PBEsol gives AlSbO4 (#63) (remark: without LO-TO splitting) a highest optical phonon frequency at Γ of 828 cm⁻¹.
r2SCAN predicts that B2 CoAl (Pm-3m) has a volume of 11.3 Å³/atom.
HSE06 predicts that VAgZn2 (#123) has a volume of 14.8 Å³/atom.
GFN1-xTB (tight binding) gives Al3P2As (#119) (+1% biaxial strain in the (110) plane, other dimensions held) a strain energy per atom of 2.011 meV/atom and a mean biaxial stress (tension positive) of 1.455 GPa.
MACE-MPA-0 (machine-learned potential) predicts that AuCuGa (#156) (remark: without LO-TO splitting) has a highest optical phonon frequency at Γ of 176 cm⁻¹.
HSE06 gives BaNiO3 (#186) (-1.5% uniaxial strain along [11-20]) a theoretical min. direct gap of 3.185 eV.
r2SCAN gives La5Ag (#123) (+3% biaxial strain in the (110) plane, other dimensions held) a mean density of states in a window of roughly ±0.2 eV centred on E_F of 1.585 states/eV per atom, a strain energy per atom of 10.69 meV/atom and a mean biaxial stress (tension positive) of 1.494 GPa.
PBEsol gives Y2In (#194) a lowest optical phonon frequency at Γ (imaginary shown as negative) of 63.71 cm⁻¹.
HSE06 gives β-Ga2O3 (-1% biaxial strain in the (001) plane) a theoretical min. direct gap of 4.354 eV. Experiment gives unstrained Ga2O3 (β, C2/m) a smallest direct gap of 4.9 eV (ARPES).
r2SCAN+SOC predicts that Sc3AuZn3Si2 (P-62m) has a formation energy per atom of -0.74 eV atom⁻¹.
r2SCAN gives Pb3Ge7 (#160) a volume of 27.6 Å³/atom.
PBEsol predicts that MoSe3 (Imma) has a volume of 22.1 Å³/atom.